| crystal | space group | system | functional | result |
|---|---|---|---|---|
| Zr2AuAl | I4/mmm | 197Au Mössbauer spectrum | r²SCAN | electric quadrupole splitting at the gold nucleus -0.67 mm/s; electric field gradient Vzz at Au -6.35 ×10²¹ V/m²; asymmetry parameter η of the Au EFG tensor 0.00 |
| HfAuGa2 | P4/mmm | - | r²SCAN | E above hull 19 meV/atom |
| Ba5AgIn2 | I4/mcm | - | r²SCAN | asymmetry parameter η of the Ag EFG tensor 0.00 |
| MgTaV2O6 | P1 | - | r²SCAN+U | Mg RMS displacement per axis at 0 K 0.050 Å; Ta RMS displacement per axis at 0 K 0.028 Å; V RMS displacement per axis at 0 K 0.038 Å; O RMS displacement per axis at 0 K 0.052 Å |